1. PbGeSiO6 (space group P2): AM05 theoretical Eg 1.50 eV
2. Li2GdIn (space group Fm-3m): DFT-PBE theoretical Eg 0.00 eV
3. rhombohedral rubidium germanium iodide (space group R3m), biaxial ε∥ = +1.5%, (10-10) plane: PBEsol+D3(BJ) theoretical Eg 0.40 eV
4. Ni2GaAl2 (space group P3m1): DFT-r2SCAN theoretical Eg 0.00 eV
5. titania (space group P42/nmc), lattice fixed to that of HfO2: DFT-HSE06 theoretical Eg 3.12 eV; vs experimental value: unstrained TiO2 (phase not stated): band gap = 3.05 eV (at T above 800 K)
6. Y2Bi2AsCl (space group P3m1), on the lattice of Y2Bi2PCl: optB88-vdW theoretical Eg 0.00 eV
7. W3Ru (space group P2/m): revTPSS theoretical Eg 0.00 eV
8. Mg3Cd4HgSe8 (space group Pm), biaxially strained by +2% in the (010) plane, cell otherwise fixed: B3LYP theoretical Eg 2.08 eV
9. InScNP (space group P3m1): PBE0 theoretical Eg 2.19 eV
10. CdSiN2 (space group P3m1): B3LYP theoretical Eg 1.03 eV
11. SrPt2As2 (space group P4/nmm), +0.75% uniaxial strain along [100]: DFT-PBE theoretical Eg 0.00 eV; vs experimental value: unstrained SrPt2As2 (CaBe2Ge2 type, P4/nmm): band gap = 0 eV (a metal, no gap)
12. silver(I) nitrate (space group R3m): DFT-PBE theoretical Eg 1.76 eV
13. InAlN2 (space group P3m1), biaxial ε∥ = -1.5%, (0001) plane: GW (G₀W₀@PBE) theoretical Eg 1.96 eV; vs experimental value: Al0.5In0.5N (alloy, wurtzite, P63mc): optical gap = 2.56 eV (film, sputtered on sapphire, degenerate n-type 10^20-10^21 cm-3, Burstein-Moss shifted)
14. CaLaAlO4 (space group I4mm): HSE06@PBE theoretical Eg 4.89 eV
15. cubic cesium lead trifluoride (space group Pm-3m): HSE06@PBE theoretical Eg 3.66 eV
16. 4H diamond (carbon) (space group P63/mmc): GW (G₀W₀@PBE) theoretical Eg 5.86 eV; vs experimental value: C (phase not stated): band gap = 5.4 eV
17. NaYGe2O6 (space group P4/mmm), at 4 GPa: GW (G₀W₀@PBE) theoretical Eg 3.29 eV
18. MgBe2P2 (space group P-3m1), lattice fixed to that of MgBe2As2: DFT-PBE theoretical Eg 0.79 eV
19. NaMgAs (space group P4/nmm), +0.75% [001] uniaxial strain: HSE06@PBE theoretical Eg 1.61 eV
20. Ruddlesden-Popper barium orthostannate (space group I4/mmm), biaxial ε∥ = -1.2%, (001) plane: GLLB-SC theoretical Eg 5.02 eV
21. TaNbC2 (space group R-3m), biaxial ε∥ = -0.5%, (0001) plane: DFT (LDA) theoretical Eg 0.00 eV
22. GeTi2O6 (space group C2): PBEsol0 theoretical Eg 6.09 eV
23. zirconium germanate (space group Cmmm): GW (G₀W₀@PBEsol) theoretical Eg 2.93 eV
24. Al2PAs (space group P3m1), biaxially strained by -4.5% in the (11-20) plane, cell otherwise fixed: HSE06@PBE theoretical Eg 1.71 eV